Computed values

Crystal	Symmetry	Method	n (HSE06)	Δn (HSE06)	observed
Cd1 Ga1 S1 Sb1	R3m	HSE06, on the structure from r2SCANh, of the electrons alone, at long wavelengths	2.925	0.212	-
Ba1 O13 Zr6	P-1	HSE06, on the structure from r2SCANh, of the electrons alone, at long wavelengths	2.002	0.066	-
calcium metagermanate wollastonite	P-1	HSE06, on the structure from r2SCANh, of the electrons alone, at long wavelengths	1.679	0.025	-
CoO₂ (cobalt(IV) oxide)	C2/m	HSE06, on the structure from r2SCAN+U, of the electrons alone, at long wavelengths	3.031	0.091	-
Na3 O6 Sb1 Sr2	C2/m	HSE06, on the structure from PBE0, of the electrons alone, at long wavelengths	1.724	0.104	-
Cl8 Li3 Mn2	P2/c	HSE06, on the structure from r2SCAN+U+rVV10, of the electrons alone, at long wavelengths	1.821	0.172	-
wurtzite cobalt monoxide	P6₃mc	HSE06, on the structure from r2SCAN+U, of the electrons alone, at long wavelengths	2.069	0.018	CoO (Fm-3m): refractive index = 2.3 (at 589 nm)
NaErTi2O6	Pmn21	HSE06, on the structure from r2SCANh, of the electrons alone, at long wavelengths	2.226	0.093	-
Ba1 Ca3 O12 Ti4	I4mm	HSE06, on the structure from r2SCANh, of the electrons alone, at long wavelengths	2.112	0.089	-
SrCu3Sn4O12	Im-3	HSE06, on the structure from r2SCAN+U, of the electrons alone, at long wavelengths	2.068	0.000	-